Formula & System & Functional & Remark & Result \\
\hline
polar orthorhombic (Pca21) Hf0.5Zr0.5O2 with Al on 3.12% of the cation sites, Sc on 3.12% of the cation sites and compensating vacancies on 1.56% of the O sites & stress-free, one quasi-random Hf15Zr15AlScO63 cell, uniform polarization reversal with oxygen crossing the cation planes, through Pbcm & HSE06 on r²SCAN+rVV10 geometries & - & computed energy band gap (at the transition state) 5.1 eV \\
polar orthorhombic (Pca21) ZrO2 with Ge on 3.12% of the cation sites and Ce on 3.12% of the cation sites & stress-free, one quasi-random Zr30GeCeO64 cell & r²SCAN+rVV10 & not checked against measurements & computed energy band gap (counting any defect levels) 2.4 eV \\
Mg- and W-codoped o-HfO2 (Pca2₁), Mg at 3.12% and W at 3.12% of the cation sublattice & cell and ions relaxed to zero stress, single Hf30MgWO64 SQS cell & HSE06 on r²SCAN+rVV10 geometries & not checked against measurements & computed energy band gap (counting any defect levels) 3.8 eV \\
rock-salt SrO with 4 Mg for Sr in 16 formula units & one quasi-random cell, stress-free, space group P1 & HSE06 on r²SCAN+rVV10 geometries & not checked against measurements & computed energy band gap 4.8 eV \\
GaN, layered hexagonal, buckling suppressed by constraint, cation-site dopants Mg (8.33%) and Hf (8.33%) & in-plane lattice fixed to that of wurtzite (0001) at 0% biaxial strain, one Ga40Mg4Hf4N48 special quasirandom structure & r²SCAN & the same calculation in HSE06 missed its lab check & computed energy band gap (counting any defect levels) 2.0 eV \\
perovskite BaTiO3 with 1 substitutional Mg_Ti and 1 V_O in 8 formula units & lowest-energy config. found, stress = 0, SG Cm & HSE06 on r²SCAN+rVV10 geometries & not checked against measurements & computed energy band gap 3.4 eV \\
bilayer with HfS2 below and HfSSe above, AbC BaC stacking, HfSSe layered S-Hf-Se from the bottom & anion positions in capital letters, lowest plane first, strained to remove the lattice mismatch & HSE06 on r²SCAN+rVV10 geometries & not checked against measurements & computed energy band gap 1.3 eV \\
Sn-alloyed polar Pca2₁ Hf0.5Zr0.5O2 with Sn on 6.25% of cation sites & epitaxially strained to the (001) plane of the polar phase at -2% biaxial strain, in its own lowest-energy orientation, single Hf15Zr15Sn2O64 SQS & LDA & not checked against measurements & computed energy band gap (counting any defect levels) 3.7 eV \\